[PET-OMat-S (machine-learned potential)] orthorhombic HfInTi6 (space group Amm2): ΔH_mix relative to Ti3In (P63/mmc) and Ti3Hf (P63/mmc) = 54.53 meV atom⁻¹